Calculated properties

TiTaSi2 (P-6m2) / GGA-PBEsol / bulk modulus K: 170 GPa
BeZnO2 (I-42d), (110) surface, 9.1 Å film / RPBE+D3 / valence band maximum below the vacuum level: 6.15 eV
SiSn(0001) surface (P6_3/mmc, hexagonal), film thickness: 6.9 Å, termination: H / TPSS / EA: 3.94 eV
Ge4Se3Te (Cmc2_1, orthorhombic), two-dimensional (2D) nanosheet, 1-layer / rev-vdW-DF2 / average distance from each atom to its closest neighbor: 2.577 Å / thickness excluding van der Waals radii: 2.852 Å / lattice constant a: 8.065 Å / unit-cell parameter b: 8.614 Å
indium gallium phosphide In2GaP3 (P3m1, trigonal), Ge-on-In substitution (site 2 of 2), on 1 of 8 sublattice sites / BLYP+D3 (remark: doubtful: it includes the strain energy of another functional's geometry) / energy of substitution: 0.87 eV
BaAl4 (I4/mmm), (100) surface, 9.0 Å film / r²SCAN / γ_surf: 0.85 J m-2
B3N2P (Cm, monoclinic), O-on-N substitution (site 1 of 4), on 1 of 12 sublattice sites / GGA-PBEsol / lattice constant a: 10.17 Å / unit-cell parameter b: 2.795 Å / length of lattice vector c: 6.761 Å / average nearest-neighbor distance at the 4-coordinate dopant site: 1.764 Å / atomic volume change ΔΩ/Ω0: 1.206 %
MoSTe (P3m1, trigonal), neutral S-site vacancy (site 3 of 4), supercell size: 36 atoms, reference: pure elements / r²SCAN+rVV10 (remark: doubtful: it includes the strain energy of another functional's geometry) / energy of formation: 3.11 eV